Computed values

| Formula | Case | Method | Remark | IAO partial charge on Si in the ground state [e] |
|---|---|---|---|---|
| SiO2/Si0.75Ge0.25(001) strained to Si | Si atom (bonded to 3 Si at 2.35 to 2.55 Å and 1 Ge at 2.47 Å; 2.1 Å from the defect's centre; 7.8 Å into the Si0.75Ge0.25 from the interface) at a Si vacancy (charge -2; 8.9 Å into the Si0.75Ge0.25 from the interface) in a stack | HSE | one small model of the interface; the alloy is an ordered stand-in | -0.06 |
| SiO2/4H-SiC(1-100) stack | Si atom (bonded to 3 C at 1.85 to 1.92 Å; 1.9 Å from the defect's centre; 5.6 Å into the 4H-SiC from the interface) at a C vacancy (charge 0; 5.6 Å into the 4H-SiC from the interface) in a stack | HSE | one small model of the interface | 0.70 |
| SiO2 on (001)-oriented Si | Si atom (bonded to 1 H at 1.45 Å, 1 O at 1.66 Å and 2 Si at 2.34 to 2.36 Å; bonded to the added H; 0.7 Å into the Si from the interface) at a regular Si-Si bond with added 2 H (charge 0; 1.2 Å into the amorphous SiO2 from the interface) in a stack | HSE | one small model of the interface | 0.70 |